When a (112̄0)-oriented surface of HfNbCN in P3m1 (4.7 Å slab) is calculated with DFT-LDA, the theoretical VBM–CBM gap is 0.00 eV. When a (110)-oriented surface of NbNi in P4/mmm (5.7 Å slab) is calculated with HSE06 hybrid DFT, the theoretical VBM–CBM gap is 0.00 eV. When Co₈Li₃ZnGe₄ in I4/mmm is calculated with PBEsol+DMFT, the theoretical VBM–CBM gap is 0.00 eV. When a (100)-oriented surface of Nb₃B₄ in Immm (7.8 Å slab) is calculated with WC, the theoretical VBM–CBM gap is 0.00 eV. In experiments on bulk Nb3B4 (Immm), the band gap is 0 eV (metallic, no gap). When the (10-10) surface of Y3Pd2Ga3Ge in P-62m (12.7 Å film) is calculated with DFT (PBEsol), the theoretical VBM–CBM gap is 0.00 eV. We ran SCAN on Ta₂Nb₂AsP₇ in P1 and found that its theoretical VBM–CBM gap is 0.00 eV. When a (112̄0)-oriented surface of PrAlH₆ in R3̄m (9.4 Å slab) is calculated with HSE03, the theoretical VBM–CBM gap is 2.93 eV. We ran HSE06 hybrid DFT on a (010)-oriented surface of iridium(III) sulfide in Pbcn (9.0 Å slab) and found that its theoretical VBM–CBM gap is 0.62 eV.